First-principles data

compound  system  theory  total net spin on magnesium atoms [electrons]  total net spin on nitrogen atoms [electrons]  total net spin on oxygen atoms [electrons]
rocksalt MgO  N–vacancy complex (N(O)–V(Mg)), charge +1, spin 1, about Cs symmetry  r2SCAN on HSE06 geometries  0.07  1.37  0.56